DFT results

Ge2Pd2Pt (010) [Cmc21], 13.6 Å thick by rev-vdW-DF2 → WF 4.73 eV
Mo2O8W, neutral vacancy on the Mo sublattice in a sheet, 33-atom supercell by r2SCAN (remark: doubtful: a missing or small moment may come from starting with too little spin, or none) → WF 6.14 eV
Ti2IrSi2 [C2/m], (010) surface, 7.7 Å film by r2SCAN → WF 4.58 eV
Fe5Co4Ni [P4/m], (101) surface, 10.3 Å film by r2SCAN+rVV10 → WF 4.18 eV
Au5CuSn4 (110) [I4], 5.9 Å thick by PBEsol → WF 4.39 eV
VPd [P4/mmm], (110) surface, 9.4 Å film by HSE06 → WF 4.18 eV
SiZnZr2 (010) [Amm2], 5.7 Å thick by PBEsol → WF 3.88 eV
CoGaMo (110) [I4mm], 13.7 Å thick by HSE06 (remark: doubtful) → WF 4.40 eV
Ag3PtZn4, (110)-oriented film, ca. 8 Å thick, outermost silver exchanged for copper by PBEsol → WF 4.60 eV
Bi2PSn4 (10-11) [R-3m], 11.0 Å thick by PBEsol → WF 4.15 eV
Re4Si2Y (001) [P42/mnm], 6.2 Å thick by SG4 → WF 4.59 eV
Al2Cr, (001)-oriented film, ca. 12 Å thick, outermost aluminum exchanged for gallium by r2SCAN (remark: doubtful) → WF 4.55 eV
Au3Y4Zn (110) [P4/mmm], 5.0 Å thick by vdW-DF-cx → WF 2.69 eV
Pd5Pt2 (001) [C2/m], 18.2 Å thick by WC → WF 4.70 eV
CoPdPt2 (11-20) [R-3m], 8.1 Å thick by r2SCAN → WF 4.86 eV
CoNi2 (010) [C2/c], 11.0 Å thick by r2SCAN → WF 4.38 eV
RhV4 (010) [C2/m], 6.2 Å thick by r2SCAN+SOC → WF 4.65 eV
Cr4Mo (100) [I4/m], 6.5 Å thick by r2SCAN → WF 4.46 eV
In5N2P2Sb [I-4m2], (100) surface, 5.9 Å film by r2SCAN → WF 4.32 eV
AgAuCl4, Pb substituting for Ag in a sheet, 1 in 6 by LDA → WF 6.06 eV
O4TiV (010) [Imm2], 5.6 Å thick by SOGGA → WF 4.59 eV
Al3PdSi2Y3, (10-10)-oriented film, film thickness ~12 Å, plane indexed on the ordered lattice, Lu replacing the outermost Y atoms by PBEsol → WF 3.23 eV
Fe3Pt (0001) [P63/mmc], 10.6 Å thick by HSE06 → WF 4.95 eV
BiSn4Te5 (110) [I4/m], 21.1 Å thick by LDA → WF 3.98 eV
CoFeNi, (001)-oriented film, film thickness ~11 Å, plane indexed on the ordered lattice, Al replacing the outermost Fe atoms by HISS (remark: doubtful: the cells may be in different spin or electronic states, so their differences needn't come from the stated change) → WF 4.05 eV
rutile-type tungsten dioxide (101), 7.1 Å thick by r2SCAN+SOC → WF 3.83 eV [experiment: WO2 (P21/c): work function = 4.95 eV]
Pt5Ti, (100)-oriented film, ca. 10 Å thick, outermost platinum exchanged for iridium by v2-sregTM → WF 5.25 eV
BaGaAl [P4/nmm], (100) surface, 6.7 Å film by PBEsol → WF 3.04 eV
AuPt2 (0001) [P-3m1], 13.9 Å thick by SG4 → WF 5.79 eV
Au4HfSc (110) [P4/mmm], 7.5 Å thick by PBEsol → WF 4.47 eV
MnPt2Sc (100) [I4/mmm], 8.2 Å thick by HSE06 → WF 4.11 eV
Al5CuRh6 (010) [Cmmm], 18.8 Å thick by r2SCAN → WF 4.85 eV